{"formula": "Li3GaTe4", "sg": "I-42m, no. 121", "xc": "r2SCAN", "remark": "doubtful: two programs disagree under PBEsol", "average distance from the Li site to its 4 nearest neighbors [angstrom]": 2.741}
{"formula": "LiBSe2", "sg": "I-42d, no. 122", "xc": "PBEsol", "remark": "doubtful", "average distance from the Li site to its 4 nearest neighbors [angstrom]": 2.534}